Calculated properties

formula & space group & system & method & remark & result \\
\hline
Hf3Zr3CoBi2 & P-62m & (0001) biaxial strain, ε_∥ = +1%, ε_⊥ = 0 & DFT (PBEsol) & - & DOS within ~0.2 eV of E_F 0.730 states/eV per atom; strain energy 3.532 meV/atom; average in-plane stress (σ_xx + σ_yy)/2 (tensile > 0) 2.761 GPa \\
YMnRh2 & P4/mmm & - & MVS & - & DOS within ~0.2 eV of E_F 0.354 states/eV per atom; average Fermi velocity 6.064 10⁵ m/s; spin polarisation near the Fermi level -6.33 %; highest spin moment of any atom 4.146 Bohr magnetons \\
LaAgPb & P63mc & - & DFT (PBEsol) & - & DOS within ~0.2 eV of E_F 0.194 states/eV per atom; Voigt–Reuss–Hill shear modulus 36.59 GPa; polycrystalline Young's modulus (Hill) 92.73 GPa; elastic stiffness coefficient c11 124.0 GPa; elastic stiffness coefficient c12 60.56 GPa; elastic stiffness coefficient c13 39.15 GPa \\
TiPdNiAl & P-6m2 & +2% biaxial strain in the (10-10) plane & hybrid DFT (HSE06) & doubtful: the differences between the cells may be largely numerical noise or rounding & DOS within ~0.2 eV of E_F 0.484 states/eV per atom \\
PbSnZnSe3 & I4mm & pressure: 4 GPa & v2-sregTM & doubtful: the average over energy may be far from the value at the Fermi level itself, and can even change the other way & DOS within ~0.2 eV of E_F 0.115 states/eV per atom \\
TiNi2Zn & P4/mmm & - & DFT (r2SCAN) & - & DOS within ~0.2 eV of E_F 0.761 states/eV per atom; average Fermi velocity 3.257 10⁵ m/s; Voigt–Reuss–Hill shear modulus 56.15 GPa; polycrystalline Young's modulus (Hill) 151.5 GPa; elastic stiffness coefficient c11 205.2 GPa; elastic stiffness coefficient c12 160.2 GPa \\
TiNb5B3 & R3 & - & DFT (PBEsol) & - & DOS within ~0.2 eV of E_F 0.656 states/eV per atom \\
Hf2FeIn & P4/mmm & - & SG4 & - & DOS within ~0.2 eV of E_F 0.949 states/eV per atom; Voigt–Reuss–Hill shear modulus 32.15 GPa; polycrystalline Young's modulus (Hill) 88.99 GPa; elastic stiffness coefficient c11 230.8 GPa; elastic stiffness coefficient c12 70.03 GPa; elastic stiffness coefficient c13 97.05 GPa \\
PbSb3 & R-3m & - & WC & - & DOS within ~0.2 eV of E_F 0.382 states/eV per atom \\
TaCo4Al3 & I4/mmm & - & WC & - & DOS within ~0.2 eV of E_F 0.369 states/eV per atom; spin polarisation near the Fermi level 51.18 %; highest spin moment of any atom 0.584 Bohr magnetons \\
TiZrTaSe6 & P3m1 & biaxial ε_∥ = +3%, (0001) plane & DFT (LDA) & - & DOS within ~0.2 eV of E_F 0.474 states/eV per atom \\
Rb2CuTlF6 & Fm-3m & - & DFT (PBEsol) & - & DOS within ~0.2 eV of E_F 0.294 states/eV per atom; spin polarisation near the Fermi level -66.26 %; highest spin moment of any atom 0.309 Bohr magnetons \\
HfZrGeO6 & I4mm & - & optB88-vdW & - & DOS within ~0.2 eV of E_F 0.061 states/eV per atom \\
RuPt2Ni2Ga5 & P4mm & pressure: 4 GPa & vdW-DF-C09 & - & DOS within ~0.2 eV of E_F 0.423 states/eV per atom \\
Pt6InGe & Fmmm & - & DFT (r2SCAN) & - & DOS within ~0.2 eV of E_F 0.564 states/eV per atom \\
YNi2B2C & I4/mmm & - & DFT (PBEsol) & - & DOS within ~0.2 eV of E_F 0.476 states/eV per atom \\
Sc2Rh4Pd2B & I4/mmm & - & r2SCAN+SOC & - & DOS within ~0.2 eV of E_F 0.842 states/eV per atom \\
CaYPd4Si2P2 & P4mm & uniaxial [110] strain of +2% & SG4 & - & DOS within ~0.2 eV of E_F 0.404 states/eV per atom; strain energy 1.956 meV/atom; uniaxial tensile stress (negative in compression) 1.971 GPa \\
PdPtLiZn & I4/mmm & on the lattice of PdPtAuZn & DFT (r2SCAN) & - & DOS within ~0.2 eV of E_F 0.279 states/eV per atom; elastic stiffness coefficient c11 105.9 GPa; elastic stiffness coefficient c12 32.29 GPa; elastic stiffness coefficient c13 46.91 GPa; elastic stiffness coefficient c33 30.45 GPa; elastic stiffness coefficient c44 42.71 GPa \\
Zr2Si & I4/mcm & - & hybrid DFT (HSE06) & - & DOS within ~0.2 eV of E_F 0.357 states/eV per atom \\
Ru7Co & Fm-3m & - & DFT (LDA) & - & DOS within ~0.2 eV of E_F 1.055 states/eV per atom \\
β-Cr2N & P-31m & +3% uniaxial strain along [1-100], other dimensions held & DFT (r2SCAN) & - & DOS within ~0.2 eV of E_F 1.019 states/eV per atom; uniaxial tensile stress (negative in compression) 13.85 GPa \\
Y3Ru2Zn4 & C2/m & - & vdW-DF3-opt1 & - & DOS within ~0.2 eV of E_F 0.593 states/eV per atom \\
LaO2 & Fm-3m & - & DFT (PBEsol) & - & DOS within ~0.2 eV of E_F 1.786 states/eV per atom; average Fermi velocity 1.738 10⁵ m/s \\
TiCr2S6 & C2/m & uniaxial [010] strain of +1.5% & hybrid DFT (HSE06) & - & DOS within ~0.2 eV of E_F 0.313 states/eV per atom; spin polarisation near the Fermi level 37.93 %; highest spin moment of any atom 2.821 Bohr magnetons \\
PtCu5Ti4 & P3m1 & - & DFT (PBEsol) & - & DOS within ~0.2 eV of E_F 0.795 states/eV per atom \\
Al & P6/mmm & - & rSCAN & - & DOS within ~0.2 eV of E_F 0.481 states/eV per atom \\
Lu4CO3 & Cmmm & biaxial ε_∥ = -4.5%, (001) plane & DFT (PBEsol) & - & DOS within ~0.2 eV of E_F 0.232 states/eV per atom; strain energy 65.12 meV/atom; average in-plane stress (σ_xx + σ_yy)/2 (tensile > 0) -18.83 GPa \\
Hf6InGaN & P3m1 & - & DFT (PBEsol) & - & DOS within ~0.2 eV of E_F 0.956 states/eV per atom \\
SnSbSe2 & P21/m & -1% biaxial strain in the (001) plane & DFT (PBEsol) & - & DOS within ~0.2 eV of E_F 0.193 states/eV per atom; strain energy 0.775 meV/atom; average in-plane stress (σ_xx + σ_yy)/2 (tensile > 0) -0.394 GPa \\
Ba2CuPd3Zn4 & C222 & +2% uniaxial strain along [100], other dimensions held & SG4 & - & DOS within ~0.2 eV of E_F 0.456 states/eV per atom \\
NiOBr & Pmmn & at the lattice parameters of TiOBr & rVV10 & - & DOS within ~0.2 eV of E_F 0.615 states/eV per atom; spin polarisation near the Fermi level 46.66 %; Voigt–Reuss–Hill shear modulus 15.85 GPa; polycrystalline Young's modulus (Hill) 38.53 GPa; highest spin moment of any atom 0.740 Bohr magnetons; ν (Hill average) 0.215 \\